DFT results

Formula & Case & Theory & Remark & Minimum Si–Si bond length [Å] & Largest bonded Si–Si distance [Å] & Bond length between surface Si and adsorbate O [Å] \\
\hline
clean Si(100)-p(2×2) with buckled dimers & surface Si atom (bonded to 2 Si, and to O of the adsorbate; 0.3 Å below the adsorbate-free surface's top heavy atom; one of 2 alike) beside reacted RuO4 (inserted into a surface Si-Si bond), coverage 0.85 per nm² & r2SCAN+rVV10 & other products may be lower & 2.33 & 2.39 & 1.60 \\